Calculated properties

Within HSE06 on r2SCAN geometries, an O atom (bonded to 1 In, 1 Ga and 1 Zn; 2.73 Å from the defect) at an O vacancy (charge +2; the missing O was bonded to 1 In, 1 Ga and 2 Zn; nearest metals Zn at 1.8 Å, Zn at 1.8 Å, Ga at 2.7 Å, In at 3.0 Å and Zn at 3.0 Å) in melt-quenched amorphous InGaZnO₄ (quench rate 3 K/ps) (remark: such values missed their lab check; a learned potential made the glass; includes a lasting rearrangement of the glass; the sign means little, as η is near 1) is found to have a C_Q (e²qQ/h) of ¹⁷O of -4.93 MHz.